First-principles data

Within r2SCAN ΔSCF on r2SCAN+rVV10 geometries, a surface O atom (bonded to 3 La, and to Si of the adsorbate; 0.6 Å above the adsorbate-free surface's top heavy atom) beside reacted SiCl4 (split into Cl3Si (on La and O) and Cl (on La)) on La₂O₃(0001) (hexagonal phase, clean surface) (θ = 0.83 nm⁻²) (remark: its lab check passed, but had no case like this; other products may be lower; a little less sure, as it converged slowly) is found to have a core-level O 1s binding energy (from the vacuum level of the adsorbate-free surface, calibrated to one measured line) of 536.03 eV. Within HSE06 ΔSCF on r2SCAN+rVV10 geometries, an O atom (in C10H10O3Y; bonded to O and C; one of 2 alike) of the adsorbed product of the step O-Y(C5H5)2* + O3 → O-Y(C5H5)(C5H5O3)* (earlier: YCp3 binds at O-H and loses Cp as CpH) on α-cristobalite SiO2(101) with 4.9 single silanols per nm² (coverage 0.61 per nm²) (remark: its lab check passed, but had no case like this; the product may have lower forms; less sure, as electrons probably drifted into a level that the hole pulls down) is found to have a core-level O 1s binding energy (from the vacuum level of the adsorbate-free surface, calibrated to one measured line) of 538.94 eV and a core-level O 1s binding-energy shift (relative to the substrate's own line) of 0.99 eV. A surface O atom (bonded to 3 Al; 2.4 Å below the adsorbate-free surface's top heavy atom) beside reacted HNMe2 (turned into C2H8N (with H from the slab, with no bond to the surface)) on hydroxylated α-Al2O3(0001), with 5.1 terminal OH and 5.1 bridging OH per nm² (coverage 0.73 per nm²) was studied in PBEsol ΔSCF on r2SCAN+rVV10 geometries (remark: other products may be lower), where its core-level O 1s binding energy (from the vacuum level of the adsorbate-free surface, calibrated to one measured line) equals 536.04 eV and its core-level O 1s binding-energy shift (relative to the substrate's own line) equals -0.47 eV. Within HSE06 ΔSCF on r2SCAN+rVV10 geometries, a surface O atom (bonded to 2 Zr, and to Si of the adsorbate; 0.1 Å above the adsorbate-free surface's top heavy atom) beside reacted SiBr4 (split into Br3Si (on O and Zr) and Br (on Zr)) on bare (1̄11) surface of monoclinic ZrO₂ (θ = 0.75 nm⁻²) (remark: its lab check passed, but had no case like this; other products may be lower) is found to have a core-level O 1s binding energy (from the vacuum level of the adsorbate-free surface, calibrated to one measured line) of 536.69 eV and a core-level O 1s binding-energy shift (relative to the substrate's own line) of 1.51 eV. An O atom (bonded to 1 W at 2.10 Å and 2 Hf at 2.13 to 2.17 Å; 2.5 Å from the defect's centre; 2.2 Å into the monoclinic HfO2(010) from the electrode's outer plane) at an O vacancy (3.9 Å into the monoclinic HfO2(010) from the electrode's outer plane) in a stack of W(110)/m-HfO₂(010)/W(110) MIM structure with 5.6 added oxygen atoms per nm² was studied in r2SCAN ΔSCF (remark: atoms' shifts narrowly missed their lab check; one small model of the interface; includes a wider rearrangement of the stack; the oxide's binding energies are probably too high), where its core-level O 1s binding energy (from the Fermi level, calibrated to one measured line) equals 530.06 eV. A surface O atom (bonded to 2 Zn, and to Ga of the adsorbate; 0.2 Å above the adsorbate-free surface's top heavy atom) beside the adsorbed product of the step O-H* + GaCl3 → O-GaCl2* + HCl on hydroxyl-covered wurtzite-type ZnO(0001) bearing 5.6 bridge-bonded OH groups per square nanometer (θ = 0.92 nm⁻²) was studied in PBEsol ΔSCF on r2SCAN+rVV10 geometries (remark: its lab check passed, but had no case like this; the slab has an unscreened polarization field; the slab's own field lowers the top's lines by roughly 0.2 eV against the substrate's; the product may have lower forms), where its core-level O 1s binding energy (from the vacuum level of the adsorbate-free surface, calibrated to one measured line) equals 533.00 eV and its core-level O 1s binding-energy shift (relative to the substrate's own line) equals -0.52 eV. An O atom (in CO2; bonded to C, and to Hf of the surface) of reacted CO2 (turned into CH2NO2 (with NH2 from the slab, on Hf)) on aminated monoclinic HfO₂(001) with 3.8 × 10¹⁴ cm⁻² bridging NH₂ and 3.8 × 10¹⁴ cm⁻² bridging OH (θ = 0.95 nm⁻²) was studied in HSE06 ΔSCF on r2SCAN+rVV10 geometries (remark: its lab check passed, but had no case like this; the surface is metastable, as it has a lower form; other products may be lower), where its core-level O 1s binding energy (from the vacuum level of the adsorbate-free surface, calibrated to one measured line) equals 536.44 eV and its core-level O 1s binding-energy shift (relative to the substrate's own line) equals 1.75 eV. Within HSE06 ΔSCF on r2SCAN+rVV10 geometries, a surface O atom (bonded to 2 Ga, and to Mg of the adsorbate; 1.8 Å below the adsorbate-free surface's top heavy atom) beside the adsorbed product of the step O-H* + MgCp2 → O-Mg(C5H5)* + CpH on hydroxylated β-Ga2O3(010), with 5.8 terminal OH and 5.8 bridging OH per nm² (coverage 0.73 per nm²) (remark: its lab check passed, but had no case like this; the product may have lower forms) is found to have a core-level O 1s binding energy (from the vacuum level of the adsorbate-free surface, calibrated to one measured line) of 535.15 eV and a core-level O 1s binding-energy shift (relative to the substrate's own line) of -0.60 eV. A surface O atom (bonded to H and Ta, and to Zr of the adsorbate; donating an H bond to O; 1.2 Å below the adsorbate-free surface's top heavy atom) beside the adsorbed product of the step O-H* + Zr(NEtMe)4 → O-Zr(NEtMe)3* + HNEtMe on OH-terminated amorphous Ta₂O₅ (4.7 OH nm⁻²) (θ = 0.79 nm⁻²) was studied in HSE06 ΔSCF on r2SCAN+rVV10 geometries (remark: its lab check passed, but had no case like this; one small patch, and a learned potential made the glass; the surface is metastable, as it has a lower form; the product may have lower forms), where its core-level O 1s binding energy (from the vacuum level of the adsorbate-free surface, calibrated to one measured line) equals 536.29 eV and its core-level O 1s binding-energy shift (relative to the substrate's own line) equals 0.98 eV. Within HSE06 ΔSCF on r2SCAN+rVV10 geometries, a surface O atom (bonded to H and Si, and to Hf of the adsorbate; level with the adsorbate-free surface's top heavy atom) beside intact adsorbed HfCl4 on Si₀.₅Ge₀.₅(100) with OH and H coadsorbed at the Si and Ge sites, respectively, of every dimer, on alternate sides of the row (θ = 0.82 nm⁻²) (remark: its lab check passed, but had no case like this; one random arrangement of the alloy) is found to have a core-level O 1s binding energy (from the vacuum level of the adsorbate-free surface, calibrated to one measured line) of 537.62 eV. Within RPBE ΔSCF on r2SCAN+rVV10 geometries, an O atom (in OH; bonded to H, and to 3 Ti of the surface) of reacted acetic acid (split into C2H3O (on Ti) and OH (on Ti)) on bare Ti(0001) surface (θ = 0.84 nm⁻²) (remark: its lab check passed, but had no case like this; other products may be lower) is found to have a core-level O 1s binding energy (from the Fermi level, calibrated to one measured line) of 532.71 eV. Within HSE06 ΔSCF on r2SCAN+rVV10 geometries, an O atom (in C2H6InO3; bonded to H and O; donating an H bond to O) of the adsorbed product of the step O-InMe2* + O3 → O-InMe(CH2-OOOH)* (earlier: InMe3 binds at O-H and loses Me as CH4) on In₂O₃(111) (bixbyite, hydroxylated, bridging OH: 3.4 nm⁻²) (θ = 0.56 nm⁻²) (remark: its lab check passed, but had no case like this; the product may have lower forms; less sure, as electrons probably drifted into a level that the hole pulls down) is found to have a core-level O 1s binding energy (from the vacuum level of the adsorbate-free surface, calibrated to one measured line) of 537.87 eV and a core-level O 1s binding-energy shift (relative to the substrate's own line) of 4.04 eV. Within PBEsol ΔSCF on r2SCAN geometries, an added O atom (bonded to 2 Zr at 2.04 to 2.06 Å and 1 W at 2.07 Å; 1.9 Å into the orthorhombic Hf0.5Zr0.5O2 from the electrode's outer plane that the polarization points towards) at interstitial O (1.9 Å into the orthorhombic Hf0.5Zr0.5O2 from the electrode's outer plane that the polarization points towards) in a stack of orthorhombic Hf0.5Zr0.5O2 between W(001) electrodes with 6.0 more O per nm² (remark: atoms' shifts narrowly missed their lab check; one small model of the interface; the stack has a lower, rebuilt form; includes a wider rearrangement of the stack; the oxide's binding energies are probably too high) is found to have a core-level O 1s binding energy (from the Fermi level, calibrated to one measured line) of 530.34 eV. An O atom (bonded to O, and to 2 Ga of the surface) of intact adsorbed O3 on clean GaAs(110) surface (θ = 0.74 nm⁻²) was studied in PBEsol ΔSCF on r2SCAN+rVV10 geometries (remark: its lab check passed, but had no case like this; at best metastable, as a reacted form is lower; a bond of the surface opens; less sure, as electrons probably drifted into a level that the hole pulls down), where its core-level O 1s binding energy (from the vacuum level of the adsorbate-free surface, calibrated to one measured line) equals 536.65 eV. Within r2SCAN ΔSCF on r2SCAN+rVV10 geometries, an O atom (in HO2; bonded to O, and to Ti of the surface; accepting an H bond from O) of the adsorbed product of the step OH* + H2O2 → OOH* + H2O on surface-hydroxylated anatase TiO₂(001) (4.7 OH_t/nm²) (θ = 0.78 nm⁻²) (remark: the real surface's full reconstruction is left out; the product may have lower forms; less sure, as electrons probably drifted into a level that the hole pulls down) is found to have a core-level O 1s binding energy (from the vacuum level of the adsorbate-free surface, calibrated to one measured line) of 537.97 eV, a core-level O 1s binding-energy shift (relative to the substrate's own line) of 2.32 eV and a final-state (screening) part of the O 1s shift (relative to the substrate's own line) of 0.95 eV. Within HSE06 ΔSCF on r2SCAN+rVV10 geometries, a surface O atom (bonded to H, and to Si of the adsorbate; donating an H bond to O; 0.6 Å above the adsorbate-free surface's top heavy atom) beside reacted SiCl2 (turned into Cl2HOSi (with OH from the slab, on Si)) on Si(100)-(2×1):H,OH with one of each on every dimer and all OH along the same edge of the row (θ = 0.85 nm⁻²) (remark: its lab check passed, but had no case like this; the surface is metastable, as it has a lower form; other products may be lower) is found to have a core-level O 1s binding energy (from the vacuum level of the adsorbate-free surface, calibrated to one measured line) of 536.48 eV. Within RPBE ΔSCF on r2SCAN+rVV10 geometries, a surface O atom (bonded to 3 W, and to Mo of the adsorbate; 0.1 Å above the adsorbate-free surface's top heavy atom) beside the adsorbed product of the step MoO2Cl2 → MoO2Cl* + Cl* on W(110) surface with a 1/2 ML (2×1) oxygen overlayer in threefold sites (θ = 0.88 nm⁻²) (remark: its lab check passed, but had no case like this; the product may have lower forms) is found to have a core-level O 1s binding energy (from the Fermi level, calibrated to one measured line) of 531.05 eV. An O atom (bonded to C, and to Si of the surface) of intact adsorbed hexafluoroacetylacetone (enol) on a-Si₂N₂O whose surface holds 1.7 NH₂, 3.4 OH and 3.4 NH per nm² (θ = 0.85 nm⁻²) was studied in HSE06 ΔSCF on r2SCAN+rVV10 geometries (remark: its lab check passed, but had no case like this; one small patch, and a learned potential made the glass; the surface is metastable, as it has a lower form; at best metastable, as a reacted form is lower), where its core-level O 1s binding energy (from the vacuum level of the adsorbate-free surface, calibrated to one measured line) equals 537.24 eV and its core-level O 1s binding-energy shift (relative to the substrate's own line) equals 0.92 eV. Within PBEsol ΔSCF on r2SCAN+rVV10 geometries, an O atom (in C5H14NOSn; bonded to H and Sn; donating an H bond to O) of the adsorbed product of the step O-Sn(iPr)(NMe2)2* + H2O → O-Sn(iPr)(NMe2)(OH)* + HNMe2 (earlier: Sn(iPr)(NMe2)3 binds at O-H and loses NMe2 as HNMe2) on OH-terminated amorphous InGaZnO₄ (6.9 OH nm⁻²) (θ = 0.86 nm⁻²) (remark: its lab check passed, but had no case like this; one small patch, and a learned potential made the glass; the surface is metastable, as it has a lower form; the product may have lower forms) is found to have a core-level O 1s binding energy (from the vacuum level of the adsorbate-free surface, calibrated to one measured line) of 535.52 eV and a core-level O 1s binding-energy shift (relative to the substrate's own line) of 0.87 eV. Within PBEsol ΔSCF on r2SCAN+rVV10 geometries, a surface O atom (bonded to H and Ge, and to In of the adsorbate; 0.3 Å above the adsorbate-free surface's top heavy atom) beside reacted InMe3 (split into C2H6In (on O) and CH3 (on Ge)) on Ge(100)-(2×1), with one OH and one H on each dimer, and every OH on the same side of the row (coverage 0.78 per nm²) (remark: its lab check passed, but had no case like this; other products may be lower) is found to have a core-level O 1s binding energy (from the vacuum level of the adsorbate-free surface, calibrated to one measured line) of 536.76 eV.